Simulation summary

DFT (r2SCAN) gives Sc₆Ge₂P₃Se (space group C2/m) a L* of 69, a CIE 1976 a* coordinate of 2, a b* value of -2 and a chroma C* of 3.